We ran r2SCAN on the (La_Hf + S_O) complex in monoclinic hafnium oxide (O site (3 × Hf, 2.04–2.14 Å), q = +1) and found that its Bader charge of one O atom 2.4 Å from the defect center (lower value of the 2 types at that distance) is -1.35 e, its partial charge q from Bader analysis of one O atom 2.4 Å away from the defect center, the higher in signed value of 2 types there is -1.29 e, its Q_O (Bader, single atom at r = 2.6 Å from the defect centre) is -1.34 e, its mean Bader charge on 2 Hf atoms at 2.6 Å from the defect centre is 2.54 e, its Q_O (Bader, single atom at r = 2.8 Å from the defect centre) is -1.28 e and its Bader charge of one O atom 2.9 Å from the defect center (lower value of the 2 types at that distance) is -1.29 e. We ran r2SCAN on r2SCAN+rVV10 geometries on an O atom (in C3H9OSi; bonded to C and Si; accepting an H bond from O) of the adsorbed product of the step O-H* + SiHMe(OEt)2 → O-SiHMe(OEt)* + EtOH on amorphous SiO2 with 4.1 OH per nm² (coverage 0.69 per nm²) (remark: one small patch, and a learned potential made the glass; the surface is metastable, as it has a lower form; the product may have lower forms) and found that its initial-state Bader charge of O (no core hole) is -1.39 e, its Bader charge on core-ionised O, counting the hole's positive charge is -0.79 e and its number of electrons gained by the adsorbate on core-hole formation from Bader analysis, which overestimates the charge transfer is 0.11.